DFT results

FrRb2Au3Bi2 [#166] | r²SCAN | lattice parameter a 6.671 Å | length of lattice vector c 22.50 Å
Ga2Al2N3P(11-20) slab [#160], 6.5 Å thick film | HISS | electron affinity χ 3.2 eV
Sc2CS(11-20) slab [#194], 5.1 Å thick film | HSE06 (remark: doubtful: it includes the strain energy of another functional's geometry) | surface energy γ 1.9 J m⁻²
ordered Li3As0.5Sb0.5 [#187] | rVV10 | electron effective mass 0.29 m0
Ca2MgZnN [#123] | PET-MAD-S 1.6 (machine-learned potential) (remark: doubtful: the cell and its end members may not have kept one structure) | mixing energy relative to Ca3ZnN and Mg3ZnN in the Pm-3m structure -26.46 meV per atom
BeZn4Se3Te2 [#44], Al on the Zn site (Al(Zn)) (site 2 of 4), site fraction 1/12 | PBEsol | energy of substitution 1.2 eV
La2Pd4Ge3Si [P-4m2], In substituting for Pd (site 1 of 3), 1 in 16 | PBEsol | energy of substitution 0.7 eV
CdAl2SnO6 [R3] | HSE06 | computed width of the largest electronic gap close to E_F 3.944 eV | computed energy of the lowest unoccupied state relative to the highest occupied state 3.944 eV